First-principles data

Task: estimate the r2SCAN meta-GGA result for TiO2 [P3221] (+1.6% biaxial strain in the (0001) plane).
Answer: energy relative to the unstrained cell 2.018 meV/atom and mean in-plane stress, positive in tension 1.139 GPa

Q: What does DFT (PBEsol) give for orthorhombic TaAl2 [Cmmm]?
A: The volume is 15.9 Å³ per atom.

Task: estimate the DFT (PBEsol) result for orthorhombic ZrGe3O8 [Immm].
Answer: formation energy -2.13 eV per atom

Task: estimate the DFT (PBE) result for Hf4Ni3Sb2As6 [P-4m2].
Answer: magnetic moment 0.00 μB per atom

Task: estimate the GFN1-xTB (tight binding) result for rhombohedral Ti2CN [R-3m] (under biaxial strain of +2% in the (0001) plane).
Answer: energy relative to the unstrained cell 10.68 meV/atom and mean in-plane stress, positive in tension 8.469 GPa

Q: What does DFT (PBEsol) give for cubic KRbMn2F6 [Fm-3m]?
A: The magnetic moment is 0.00 μB per atom.

Task: estimate the DFT (PBEsol) result for rhombohedral Sc3Al2N5 [R-3m].
Answer: volume 10.0 Å³ per atom

Q: What does DFT (PBE) give for hexagonal CaFCl [P63/mmc] (+1.5% uniaxial strain parallel to [1-100])?
A: The electron effective mass is 0.56 electron masses.

Task: estimate the PET-OMat-S (machine-learned potential) result for trigonal InAl3N4 [P3m1] (-1.2% uniaxial strain parallel to [0001]).
Answer: lowest optical phonon at the zone centre (negative if imaginary) 97.84 cm⁻¹

Q: What does DFT (PBE) give for orthorhombic TiMn5Sn2 [Amm2] (remark: doubtful)?
A: The lattice constant a is 4.383 Å, the lattice constant b is 5.725 Å, the lattice constant c is 9.322 Å, the density is 7.950 g/cm³, the mean distance to the nearest neighbour is 2.541 Å and the shortest distance from Ti to its first shell of neighbours is 2.473 Å.

Task: estimate the PBEsol+D3(BJ) result for monoclinic SnSiGe2O8 [P2/m] (under +1.12% shear between [001] and [010]) (remark: doubtful: the differences between the cells may be largely numerical noise or rounding).
Answer: electron effective mass 0.24 electron masses

Q: What does DFT (PBE) give for MgCdSe2 [P3m1]?
A: The computed smallest direct gap is 1.295 eV.